First-principles data

Task: estimate the PET-MAD-S 1.6 (machine-learned potential) result for Sc6AsP2S3 (C2/m).
Answer: heat of formation -1.93 eV/atom

In experiments on Na2TeO4 (phase not stated), the formation enthalpy is -1309 kJ/mol.
Task: estimate the PBEsol result for Na2TeO4 (I4/mmm, tetragonal).
Answer: heat of formation -1.41 eV/atom

Q: What does MACE-MPA-0 (machine-learned potential) give for Hf3NbC4 (Cmmm)?
A: The heat of formation is -0.92 eV/atom.

Task: estimate the r2SCAN result for SnAg4In3 (P-6m2, hexagonal).
Answer: heat of formation 0.09 eV/atom

Q: What does r2SCAN give for W6AlSi (Pm-3)?
A: The heat of formation is -0.08 eV/atom.

Q: What does LDA give for half-Heusler HfPtGe?
A: The heat of formation is -1.00 eV/atom.

Q: What does r2SCAN give for ScNbV4 (F-43m, cubic)?
A: The heat of formation is 0.15 eV/atom.

Task: estimate the r2SCAN+SOC result for BaSr3Cu4Sb4 (C2/m) (remark: doubtful: it includes the strain energy of another functional's geometry).
Answer: heat of formation -0.83 eV/atom